With PBEsol on r2SCAN geometries, we obtain for K impurity in Pd2 Si1 (P-62m) (chemical-potential range limited by precipitation of the pure elements or by vacancies forming spontaneously, without other compounds as competing phases) (remark: the same calculation in r2SCAN missed its lab check; this route is in doubt) a Q (V_Pd mechanism, equilibrium, Pd-rich, from the most stable site) of 3.64 eV and an equilibrium activation energy for diffusion by the Pd vacancy mechanism, relative to its most stable site (Si-rich limit) of 1.42 eV.